First-principles data

| Crystal | Symmetry | Case | Theory | Remark | Result |
|---|---|---|---|---|---|
| iridium monosilicide | Pnma | Mg on the Ir site | r2SCAN meta-GGA | - | Mg Bader charge 1.63 e; local magnetic moment on Mg 0 Bohr magnetons; relaxation volume 5.5 Å3; minimum Mg-Si distance 2.55 Å; minimum Mg-Ir distance 2.71 Å |
| adsorbed Cl on H-precovered (11.5 nm⁻²) Ni-terminated δ-Ni2Si(100) (cell axes ordered b < a < c) | - | 1.05 nm² cell | rev-vdW-DF2 | the layer rearranges into a higher form than its reference, and a lower one may exist | shortest Cl–Ni bond length between adsorbate and surface 2.33 Å |